{"formula": "amorphous In-Ga-Zn oxide (In:Ga:Zn = 1:3:6)", "case": "Zn atom (bonded to 4 O at 1.93 to 2.02 Å) (the higher in coupling of 2 such), defect-free, quenched sample 5", "xc": "DFT (r2SCAN)", "remark": "such values missed their lab check; a learned potential made the glass", "QCC C_Q for Zn-67 [MHz]": 26.3, "EFG asymmetry parameter η": 0.34}
{"formula": "aqueous Si(NH2)3-OSiH3 + H3PO4 + H3O⁺ reaction (Si–O cleavage, silicon oxynitride cluster model)", "case": "3 more waters included explicitly, 1 mol dm⁻³ etchant with its components already associated, proceeds associatively, not by the lowest path found", "xc": "PBE0-D3(BJ)/SMD//B3LYP-D4", "remark": "this method missed its lab check; a structure keeps a stray imaginary mode", "overall free-energy barrier ΔG‡ (25 °C, largest climb from the reactants or any earlier minimum) [kJ/mol]": 72.2}